Simulation summary

r²SCAN+D4 gives tungsten dioxydibromide (WO<sub>2</sub>Br<sub>2</sub>) (space group Pmc2<sub>1</sub>, no. 26) a net spin moment of 0.0 μB per atom. DFT-r2SCAN predicts that tetragonal dimolybdenum boride (space group I4/mcm, no. 140) has a net spin moment of 0.0 μB per atom. DFT-PBE predicts that Th3Ni4 (space group Immm) has a net spin moment of 0.0 μB per atom. DFT-r2SCAN predicts that CrHg<sub>2</sub>O<sub>5</sub> (space group P-1, no. 2) has a net spin moment of 0.0 μB per atom. r²SCAN+rVV10 predicts that Pd<sub>3</sub>S<sub>4</sub>U (space group Pm-3n, no. 223) has a net spin moment of 0.3 μB per atom. vdW-DF-cx gives SeTeW (space group P-3m1, no. 164) a net spin moment of 0.0 μB per atom. DFT-r2SCAN gives AuTl (space group P4/nmm, no. 129) a net spin moment of 0.0 μB per atom. DFT-PBE predicts that Au<sub>2</sub>BaLa (space group Fm-3m, no. 225) has a net spin moment of 0.0 μB per atom. DFT-r2SCAN predicts that Rb2Al2Si3O10 (space group Fdd2) has a net spin moment of 0.0 μB per atom.